First-principles data

* tetragonal Ta₂Mn₃O₈ [No. 88]: revPBE (remark: in its own antiferromagnetic order) magnetic moment 0.00 μB/atom
* LuMnO3 [P63cm]: revPBE+D3 spin moment of Mn 3.06 μB [experimental value: ordered moment = 3.7 μB (hexagonal YMnO3 type, for Mn, neutron diffraction)]